Simulation summary

compound, symmetry, system, functional, remark, indium-115 isotropic HFC constant [MHz], axial hyperfine parameter b for indium-115 (with A∥ = a + 2b) [MHz]
bixbyite In2O3, -, "H_i–O_i complex, charge 0, spin 1/2, about C1 symmetry, nucleus: In with 6 O at 2.13 to 2.26 Å, 2.5 Å from the atom with the most spin", HSE06, this charge is never the stable one; the isotropic part lacks core polarization, -109, -2.43
GaInO4Zn, No. 10, "point defect Li_Zn, Ga and Zn ordered in rows, charge +1, spin 1, about C1 symmetry, nucleus: In with 6 O at 2.15 to 2.26 Å, 3.09 Å from the atom with the most spin", DD-PBE0 on HSE06 geometries, the isotropic part lacks core polarization, -18.5, -0.39